{"compound": "monoclinic ZrO2", "system": "niobium-for-zirconium substitution adjacent to a magnesium-for-zirconium substitution (Nb_Zr–Mg_Zr), charge -2, spin 1/2, about C1 symmetry, nucleus: O with 1 Nb at 2.01 Å and 2 Zr at 2.09 to 2.14 Å, 2.01 Å from the atom with the most spin", "method": "hybrid DFT (HSE06)", "remark": "the sign means little, as η is near 1", "nuclear quadrupole coupling constant of ¹⁷O [MHz]": -1.45, "η_EFG": 0.91}
{"compound": "polar orthorhombic HfO2", "space_group": "Pca2_1", "system": "nitrogen-for-oxygen substitution adjacent to a fluorine-for-oxygen substitution (N_O–F_O), charge +1, spin 1/2, on the O site with 3 Hf at a mean 2.10 Å and the O site with 3 Hf at a mean 2.10 Å, about C1 symmetry, nucleus: O with 3 Hf at 2.03 to 2.15 Å, 2.81 Å from the atom with the most spin", "method": "r²SCAN on HSE06 geometries", "remark": "the electron may be partly the host's own", "nuclear quadrupole coupling constant of ¹⁷O [MHz]": 1.79, "Voronoi spin population of the atom [electrons]": 0.024}
{"compound": "HfZrO4", "space_group": "Pc", "system": "N on O's site next to W on Hf's site, polar orthorhombic phase, Hf and Zr in alternate (001) planes, charge 0, spin 1/2, on the O site with 2 Hf and 1 Zr at a mean 2.11 Å, about C1 symmetry, nucleus: O with 1 Hf at 2.02 Å and 2 Zr at 2.03 to 2.14 Å, 2.77 Å from the atom with the most spin", "method": "r²SCAN on HSE06 geometries", "remark": "the sign means little, as η is near 1", "nuclear quadrupole coupling constant of ¹⁷O [MHz]": -0.81}
{"compound": "alpha-Al2O3", "space_group": "R-3c", "system": "Ta on Al's site, charge +1, spin 1/2, about C1 symmetry, nucleus: O with 3 Al at 1.84 to 2.01 Å and 1 Ta at 1.99 Å, 1.99 Å from the atom with the most spin", "method": "r²SCAN on HSE06 geometries", "nuclear quadrupole coupling constant of ¹⁷O [MHz]": 1.70, "Voronoi spin population of the atom [electrons]": 0.071}
{"compound": "MgO", "space_group": "Fm-3m", "system": "sodium-for-magnesium substitution adjacent to a gallium-for-magnesium substitution (Na_Mg–Ga_Mg), charge -1, spin 1/2, about C2v symmetry, nucleus: O with 5 Mg at 2.03 to 2.10 Å and 1 Ga at 2.29 Å, 2.29 Å from the atom with the most spin, mean of 2 alike", "method": "r²SCAN on HSE06 geometries", "remark": "this charge is never the stable one", "nuclear quadrupole coupling constant of ¹⁷O [MHz]": -0.64, "Voronoi spin population of the atom [electrons]": 0.077}